Formula  Space group  Case  Functional  Remark  γ_surf [J m⁻²]
BeHgS2  Pmn21  (010) surface, 7.6 Å film  LDA  doubtful: it includes the strain energy of another functional's geometry  0.5